Computed values

CrNiSi (Pnma), spins up-down-up-down by DFT-LDA (remark: doubtful: it includes the strain energy of another functional's geometry) => energy relative to the ferromagnetically initialized state 43.86 meV per Cr atom